MnFeCoNi9 (space group P4mm) by DFT-PBEsol -> density of states within about 0.4 eV of the Fermi energy 1.077 states/eV per atom, spin polarisation in the vicinity of the Fermi level -49.67 %, maximum local spin moment 3.219 μ_B
tetragonal Ru2NpSi2 (space group #139) by rMS-RPBEl -> formation energy per atom -0.47 eV/atom